First-principles data

| compound | space group | functional | superconducting temperature by isotropic Eliashberg theory [K] |
|---|---|---|---|
| DyPtIn | P-62m, hexagonal | isotropic Eliashberg theory in r2SCAN | 3.4 |
| ZrNb13N | P4/mmm, tetragonal | isotropic Eliashberg theory in PBEsol | 13.4 |